FeBiLaScO6 (R3, No. 146), [0001] axis strained uniaxially by +0.75%; r2SCAN (remark: not the ground state); highest spin moment of any atom 3.853 Bohr magnetons; strain energy per atom 0.261 meV/atom; longitudinal stress in uniaxial tension (+) or compression (−) 0.893 GPa
FeMnF4 (P-4m2, No. 115); r2SCAN; highest spin moment of any atom 4.630 Bohr magnetons
Co3LiCs2F12 (C2/m, No. 12); PBE+U; highest spin moment of any atom 3.260 Bohr magnetons
FeMgF4 (Cmmm, No. 65), [001] axis strained uniaxially by -1.5%; PBEsol; highest spin moment of any atom 3.577 Bohr magnetons; strain energy per atom 0.934 meV/atom; longitudinal stress in uniaxial tension (+) or compression (−) -1.382 GPa